NaAlGeO4 (I-4), (112) surface; DFT (r2SCAN); surface energy 1.36 J/m²
hexagonal Zr₂NiP₂ (P6₃/mmc, #194); DFT (r2SCAN); theoretical band gap 0.00 eV